Ta5W4Rh (P4/mmm, tetragonal) / r2SCAN / reflectance at a wavelength of 450 nm: 50 % / reflectance at a wavelength of 550 nm: 55 % / reflectance at a wavelength of 633 nm: 60 % / reflectance at a wavelength of 650 nm: 61 %
Cu2Si (C2/m, monoclinic) / r2SCAN / ρλ along the worst axis: 14.0 ×10⁻¹⁶ Ω m²
Tl2PbCeS4 (P2/m, monoclinic) / r2SCAN+rVV10 / EFG tensor eigenvalue Vzz for Pb: 5.20 ×10²¹ V/m² / EFG asymmetry parameter η at the Pb site: 0.11
CaHf2Pd3 (P4/mmm) / r2SCAN / mean atoms-in-molecules (AIM) basin volume for Ca: 14.7 Å3 / mean atoms-in-molecules (AIM) basin volume for Hf: 13.9 Å3 / mean atoms-in-molecules (AIM) basin volume for Pd: 25.3 Å3